Calculated properties

trigonal NaLiZnSe2 (No. 156) | hybrid DFT (HSE06) | calculated direct band gap: 2.249 eV